{"formula": "Ru2PaY2", "sg": "#15", "xc": "phonons alone in r2SCAN, at 300 K", "r2SCAN electron mean free path at 300 K [nm]": 1.0}
{"formula": "AlPtSc", "sg": "#63", "xc": "phonons alone in r2SCAN, at 300 K", "r2SCAN electron mean free path at 300 K [nm]": 7.2}
{"formula": "SnPd3Mg6", "sg": "#123", "xc": "phonons alone in r2SCAN, at 300 K", "r2SCAN electron mean free path at 300 K [nm]": 14.4}
{"formula": "V2TiB4", "sg": "#71", "xc": "phonons alone in r2SCAN, at 300 K", "r2SCAN electron mean free path at 300 K [nm]": 22.2}